Calculated properties

Q: What does r²SCAN+SOC give for Mo2Ta6Hf (001) (space group C2/m, #12) (9.4 Å slab) (remark: doubtful: it includes the strain energy of another functional's geometry)?
A: The surface energy is 2.78 J/m2.

Q: What does r²SCAN+D4 give for GaIn3PAs3 (11-20) (space group P3m1, #156) (10.5 Å slab)?
A: The surface energy is 0.62 J/m2.

Q: What does r²SCAN give for the (110) surface of PbSn2SSe2 (space group I4/mmm) (14.8 Å film) (remark: doubtful: it includes the strain energy of another functional's geometry)?
A: The surface energy is 0.23 J/m2.

Task: estimate the r²SCAN result for RhNb4Ta3 (110) (space group P4/mmm, #123) (11.5 Å slab).
Answer: surface energy 2.43 J/m2

Task: estimate the MS1 result for Ni3Si4 (010) (space group C2/m, #12) (7.2 Å slab) (remark: doubtful: it includes the strain energy of another functional's geometry).
Answer: surface energy 1.91 J/m2

Task: estimate the r²SCAN+SOC result for the (001) surface of Nb4O5 (space group P42/nmc) (9.6 Å film) (remark: doubtful: it includes the strain energy of another functional's geometry).
Answer: surface energy 2.15 J/m2

Task: estimate the r²SCAN result for In5N3P2 (11-20) (space group R3m, #160) (7.5 Å slab).
Answer: surface energy 0.69 J/m2

Q: What does PBEsol give for Al6Co5Ru (010) (space group Cmmm, #65) (12.1 Å slab)?
A: The surface energy is 2.59 J/m2.

Task: estimate the MACE-MPA-0 (machine-learned potential) result for CdSbO2Cl (010) (space group P21/m, #11) (12.0 Å slab).
Answer: surface energy 0.37 J/m2

Task: estimate the AM05 result for AlMn2Si (100) (space group I4/mmm, #139) (7.5 Å slab) (remark: doubtful: it includes the strain energy of another functional's geometry).
Answer: surface energy 2.19 J/m2

Task: estimate the vdW-DF-cx result for Ga2IrBa (10-10) (space group P63/mmc, #194) (11.1 Å slab) (remark: doubtful: it includes the strain energy of another functional's geometry).
Answer: surface energy 1.21 J/m2

Task: estimate the r²SCAN+D3(BJ)-ATM result for Ag2SrTe2 (001) (space group C2/c, #15) (10.1 Å slab).
Answer: surface energy 0.31 J/m2

Task: estimate the LDA result for the (110) surface of VMnRuCo (space group F-43m) (8.2 Å film) (remark: doubtful: it includes the strain energy of another functional's geometry).
Answer: surface energy 3.00 J/m2

Task: estimate the r²SCAN result for Pb2AlTi5 (101) (space group I4/mcm, #140) (11.6 Å slab).
Answer: surface energy 1.62 J/m2

Task: estimate the r²SCAN result for AlGa2MgCa (100) (space group I-4m2, #119) (6.4 Å slab).
Answer: surface energy 1.10 J/m2

Q: What does HSE06 give for AlInPSb (11-20) (space group R3m, #160) (6.3 Å slab) (remark: doubtful: it includes the strain energy of another functional's geometry)?
A: The surface energy is 0.44 J/m2.

Task: estimate the r²SCAN+SOC result for PtIr5 (100) (space group Cmmm, #65) (7.7 Å slab) (remark: doubtful: it includes the strain energy of another functional's geometry).
Answer: surface energy 2.90 J/m2

Q: What does LDA give for the (010) facet of IrB (iridium monoboride) (space group Pnma, #62) (7.6 Å slab) (remark: doubtful: it includes the strain energy of another functional's geometry)?
A: The surface energy is 2.76 J/m2.

Q: What does PET-OMAD-S (machine-learned potential) give for the (001) surface of La5Pt2 (space group C2/c) (10.8 Å film)?
A: The surface energy is 0.81 J/m2.

Task: estimate the PBEsol result for the (11-20) surface of Y2NiZnO6 (space group R-3) (8.1 Å film).
Answer: surface energy 1.23 J/m2

Q: What does PET-OMAD-S (machine-learned potential) give for AgAuZrHf (110) (space group P4mm, #99) (7.3 Å slab)?
A: The surface energy is 1.61 J/m2.

Q: What does PET-OMat-S (machine-learned potential) give for the (100) surface of Ba2CrO3F (space group P4/nmm) (9.8 Å film)?
A: The surface energy is 0.77 J/m2.

Q: What does HSE06 give for In2Nb5 (001) (space group C2/m, #12) (14.7 Å slab) (remark: doubtful: it includes the strain energy of another functional's geometry)?
A: The surface energy is 2.20 J/m2.

Task: estimate the PBEsol result for the (001) surface of Bi3GaO6 (space group P21/c) (16.2 Å film) (remark: doubtful: the cells may differ in a second way, such as a distortion that only some of them made, so their differences needn't come from the stated change).
Answer: surface energy 0.76 J/m2